Computed values

Q: What does r²SCAN give for Ga4PtBa (space group Pmma)?
A: The states at the Fermi level is 0.27 per eV per atom.

Q: What does r²SCAN give for Zn7CuLa2 (space group P-4m2)?
A: The states at the Fermi level is 0.59 per eV per atom.

Task: estimate the r²SCAN result for Co8Mg3Sc (space group P3m1).
Answer: states at the Fermi level 0.73 per eV per atom

Q: What does r2SCAN+rVV10 give for ScCs2Te3 (space group Cmcm)?
A: The states at the Fermi level is 0.092 per eV per atom.